## cubic Y$_2$O$_3$, $\mathrm{As_{O}}$ center
DD-RSH-CAM results
shortest As–O separation, defect charge +5: 1.73 Å
off-center displacement of As (charge state +5): 2.24 Å
shortest As–O separation, defect charge +3: 1.80 Å
off-center displacement of As (charge state +3): 2.22 Å
shortest As–O separation, defect charge +1: 1.87 Å
off-center displacement of As (charge state +1): 1.41 Å

## MgAl$_2$O$_4$ spinel (Fd-3m, cubic), $\mathrm{As_{Mg}}$ center
DD-RSH-CAM results
shortest As–O separation, defect charge -1: 2.02 Å
off-center displacement of As (charge state -1): 0.58 Å

## rutile TiO$_2$ (P4$_2$/mnm, tetragonal), $\mathrm{As_{Ti}}$ center
DFT (r2SCAN) results
remark: this charge state isn't settled
shortest As–O separation, defect charge +1: 1.83 Å
off-center displacement of As (charge state +1): 0.00 Å

## ceria (CeO2) (Fm-3m), As on O's site
DD-RSH-CAM results
remark: this charge state isn't settled
shortest As–O separation, defect charge +7: 1.83 Å
off-center displacement of As (charge state +7): 0.00 Å
shortest As–O separation, defect charge +5: 1.74 Å
off-center displacement of As (charge state +5): 0.34 Å
shortest As–O separation, defect charge +3: 1.80 Å
off-center displacement of As (charge state +3): 0.38 Å

## rhombohedral LiNbO$_3$ (R3c, rhombohedral), $\mathrm{As_{Nb}}$ center
DD-RSH-CAM results
shortest As–O separation, defect charge -2: 1.79 Å
off-center displacement of As (charge state -2): 0.25 Å

## cubic SrTiO$_3$ (Pm-3m, cubic), $\mathrm{As_{i}}$ center
DFT (r2SCAN) results
shortest As–O separation, defect charge +5: 1.68 Å
shortest As–O separation, defect charge +3: 1.89 Å
shortest As–O separation, defect charge -1: 1.86 Å

## o-HfO$_2$ (Pca2$_1$, orthorhombic), $\mathrm{As_{i}}$ center
hybrid DFT (HSE06) results
shortest As–O separation, defect charge +5: 1.79 Å
shortest As–O separation, defect charge +3: 1.73 Å
shortest As–O separation, defect charge +1: 1.82 Å
shortest As–O separation, defect charge -1: 1.86 Å

## rutile SnO$_2$, $\mathrm{As_{i}}$ center
DFT (r2SCAN) results
remark: the guest may have taken a host atom's site
shortest As–O separation, defect charge +3: 1.75 Å

## HfZrO$_4$ (Cmmm, orthorhombic), $\mathrm{As_{i}}$ center
DD-RSH-CAM results
shortest As–O separation, defect charge +5: 1.76 Å
shortest As–O separation, defect charge -1: 2.02 Å
shortest As–Hf separation, defect charge -3: 2.59 Å
shortest As–Hf separation, defect charge -4: 2.57 Å
shortest As–Hf separation, defect charge -5: 2.54 Å

## ZnInGaO$_4$ (R3m, rhombohedral), $\mathrm{As_{i}}$ center
DD-RSH-CAM results
remark: the guest may have taken a host atom's site; this charge state isn't settled
shortest As–O separation, defect charge +5: 1.68 Å

## α-Ga2O3 (R-3c), interstitial As
hybrid DFT (HSE06) results
shortest As–O separation, defect charge +3: 1.76 Å
shortest As–O separation, defect charge +1: 1.89 Å